First-principles data

formula	case	theory	remark	result
Ge(110) surface with all other sites capped by H	gain peak (mostly the Ge-H stretch of GeH bonded to three Ge) in the infrared difference spectrum (after less before, reacting groups only, field normal to the surface, 20 cm-1 line width) of the step BH3(g) → BH2* + H* (at two bonded surface atoms (bare Ge and bare Ge)), simulation cell of 1.4 nm²	r²SCAN+rVV10	the product may have lower forms	harmonic wavenumber 2074 cm-1
reaction Al(CH3)* → Al* + CH3* on Al/Rh-terminated RhAl(110) precovered with 5.9 P per nm²	A = 1.01 nm²	harmonic transition-state theory on RPBE//rev-vdW-DF2	the surface itself rearranges; the barrier may be too low, as DFT didn't follow the whole path	log10 of the forward rate constant in s⁻¹ (200 °C) -3.4; log10 of the forward rate constant in s⁻¹ (300 °C) -0.6; log10 of the forward rate constant in s⁻¹ (400 °C) 1.3; log10 of the backward rate constant in s⁻¹ (300 °C, per site at unit coverages) 1.7
gallium zinc oxide (amorphous, 1 Ga per 1 Zn)	O atom (bonded to 3 Ga at 1.85 to 2.04 Å), melt-quench model no. 7, without defects	HSE06 on r²SCAN geometries	such values missed their lab check; a learned potential made the glass	quadrupole coupling C_Q of ¹⁷O 3.55 MHz
amorphous oxide with a metal composition of In:Ga:Zn = 1:1:2	O atom (neighbours Ga at 1.82 Å (which has 4 O), Zn at 1.93 Å (4 O), Ga at 1.93 Å (4 O); 2.91 Å from the defect) at an O vacancy (charge 0; the missing O was bonded to 2 In and 1 Ga; nearest metals Ga at 1.5 Å, In at 1.7 Å, In at 2.2 Å, Ga at 3.3 Å and Ga at 3.5 Å)	LAK on r²SCAN geometries	such values missed their lab check; a learned potential made the glass	quadrupole coupling C_Q of ¹⁷O 4.86 MHz; field-gradient asymmetry η 0.71